Computed values

β-Ag$_2$MoO$_4$ was studied in HSEsol (remark: the highest polar mode's), where its long-wavelength transverse optical (TO) phonon frequency equals 813 cm-1.